Simulation summary

Within HSE, a neutral helium interstitial in Pt$_{3}$Pd$_{13}$ [Amm2] (32-atom cell, Pd-rich) (remark: doubtful: it includes the strain energy of another functional's geometry) is found to have a formation energy E$_{f}$ of 3.53 eV.
Lutetium on the yttrium site (15-fold site) in Y$_{5}$Sb$_{3}$ [P6$_{3}$/mcm] (1 in 20) was studied in PET-MAD-S 1.6 (machine-learned potential), where its energy of substitution equals 0.38 eV.